yttrium tungsten nitride (YWN3) (space group Cmcm), at 300 K by DFT-r2SCAN => lattice thermal conductivity (a) 25 W/(m K), lattice thermal conductivity (b) 6.8 W/(m K), lattice thermal conductivity (c) 14 W/(m K)
barium lanthanum fluoride (BaLa2F8) (space group C2/m) by DFT-r2SCAN => strongest infrared line 241 cm-1, strongest infrared line's intensity 837 km/mol, total infrared intensity 3228 km/mol, highest polar longitudinal frequency 462 cm-1